interface between Ti2AlC and 6H-SiC(0001); r2SCAN; interfacial energy γ: -0.99 J m-2